Computed values

According to r2SCAN+rVV10, the reaction P=O + HCl → P(Cl)-OH of one molecule with one P=O bond in amorphous Si28B6P4O75 (BPSG, 3 B : 2 P : 14 Si) (at one 1.46 Å bond picked as typical, with the attacked P bonded to 4 O, and the double bond's O to 1 P) (remark: the glass is a bond-switching model; the molecule splits at another bond first) has a ZPE correction to the reaction energy (from the gas-phase molecule and pristine glass) of 0.15 eV.

At the DD-PBE0 on HSE06 geometries level, the Ge-Cl pair (Ge(Al)–Cl(O)) in corundum (Al2O3) (charge +1, spin 1/2, about C1 symmetry, nucleus: O with 3 Al at 1.86 to 1.97 Å and 1 Ge at 2.21 Å, 2.21 Å from the atom with the most spin) (remark: this charge is never the stable one; the sign means little, as η is near 1) shows a ¹⁷O nuclear quadrupole coupling e²Qq/h of -2.06 MHz.

According to transition-state theory on PBEsol, a single Ti adatom at a type-A step edge (square microfacet) of Pt(111) (remark: the same calculation in r2SCAN+rVV10 missed its lab check on barriers) has a jump rate per path over the step edge to the lower terrace at 25 °C of 0.019 s⁻¹, a jump rate per path over the step edge to the lower terrace at 100 °C of 14 s⁻¹, a jump rate per path over the step edge to the lower terrace at 250 °C of 26000 s⁻¹ and a jump rate per path over the step edge to the lower terrace at 400 °C of 1.7e+06 s⁻¹.

At the DFT-HSE06 level, a C vacancy near the interface of SiO2 on 4H-SiC(11-20) (0.7 Å into the 4H-SiC from interface 1, at a site bonded to 4 Si) (remark: one site in one model; the defect moves or rebonds away from this site) shows a net spin magnetic moment in charge state 0 of 0.00 μB and a nearest Si–Si spacing across the vacancy for q = 0 of 2.98 angstrom.